Calculated properties

a-SiO$_2$ with an OH site density of 4.1 sites/nm², reaction O-H* + HfCpCl3 → O-Hf(C5H5)Cl2* + HCl (HfCpCl3 = trichloro(cyclopentadienyl)hafnium) at a full inhibitor layer of acetic acid (bound by AcOH + OH* → C2H3O2* + H2O; 3.4 per nm²), less one molecule per cell,, 1.45 nm² surface unit cell by ωB97M-V//r²SCAN+rVV10 (remark: not checked against measurements; one patch of a glass that a learned potential made; the slab has a lower form) -> transition-state energy (relative to the separated reactants) -0.36 eV, activation barrier (from the adsorbed state) 0.67 eV, shift of the transition-state energy by the inhibitor (inhibited less uninhibited surface, each at its best site) -0.01 eV, reaction energy (from the separated reactants to the adsorbed products) -0.52 eV, reaction energy (from the separated reactants to the separated products) -0.22 eV
pristine W(110), reaction [C6H4N3]H* + Hf(NMe2)4 → [C6H4N3]Hf(NMe2)3* + HNMe2 (Hf(NMe2)4 = tetrakis(dimethylamido)hafnium) at a full inhibitor layer of benzotriazole (bound by benzotriazole → C6H5N3*; 2.0 per nm²), 1.48 nm² surface unit cell by rev-vdW-DF2//r²SCAN+rVV10 (remark: not checked against measurements) -> transition-state energy (relative to the separated reactants) -0.59 eV, activation barrier (from the adsorbed state) 0.35 eV, reaction energy (from the separated reactants to the adsorbed products) -1.36 eV, reaction energy (from the separated reactants to the separated products) -0.78 eV
a-Al$_2$O$_3$ with an OH site density of 7.2 sites/nm², reaction HfI4 → HfI3* + I*, 1.11 nm² surface unit cell by HSE06-D3(BJ)//r²SCAN+rVV10 (remark: r2SCAN+rVV10 missed its lab check on barriers; one patch of a glass that a learned potential made; other bonds change too; the slab has a lower form) -> transition-state energy (relative to the separated reactants) -2.62 eV
a-HfO$_2$ with an OH site density of 6.7 sites/nm², reaction O-H* + Hf(NMe2)4 → O-Hf(NMe2)3* + HNMe2 (Hf(NMe2)4 = tetrakis(dimethylamido)hafnium) at a full inhibitor layer of (diethylamino)trimethylsilane (bound by SiMe3(NEt2) + H* → SiC3H9* + C4H11N; 2.5 per nm²), less one molecule per cell,, 1.19 nm² surface unit cell by rev-vdW-DF2//r²SCAN+rVV10 (remark: not checked against measurements; from a constrained structure, not a true saddle; one patch of a glass that a learned potential made; the top may be a constrained point on the way into the layer) -> transition-state energy (relative to the separated reactants) -0.56 eV, shift of the transition-state energy by the inhibitor (inhibited less uninhibited surface, each at its best site) 1.11 eV
pristine Ru(0001), reaction SiH2(NEt2)2 → SiH(NEt2)2* + H* (SiH2(NEt2)2 = bis(diethylamino)silane) at a full inhibitor layer of (dimethylamino)trimethylsilane (bound by SiMe3(NMe2) → SiC5H14N* + ½ H2; 1.9 per nm²), 1.57 nm² surface unit cell by r²SCAN+rVV10 (remark: not checked against measurements; the inhibitors move aside, over an unknown barrier; the top may be a constrained point on the way into the layer) -> transition-state energy (relative to the separated reactants) 0.07 eV
amorphous Si$_3$N$_4$, surface groups: 4.3 NH$_2$/nm² + 4.3 NH/nm², reaction Ru(chd)(CO)3 → RuC9H8O3(NH2)* (in which the surface's Si-N bond parts, with what it took from the surface in brackets; Ru(chd)(CO)3 = tricarbonyl(1,3-cyclohexadiene)ruthenium) at a full inhibitor layer of butanal (bound by butanal → C4H8O*; 0.9 per nm²), 1.16 nm² surface unit cell by rev-vdW-DF2//r²SCAN+rVV10 (remark: not checked against measurements; its edge-sharing tetrahedra may be unusually reactive; one patch of a glass that a learned potential made; the slab has a lower form) -> transition-state energy (relative to the separated reactants) 0.55 eV, activation barrier (from the adsorbed state) 1.25 eV, shift of the transition-state energy by the inhibitor (inhibited less uninhibited surface, each at its best site) -0.39 eV, reaction energy (from the separated reactants to the adsorbed products) 0.19 eV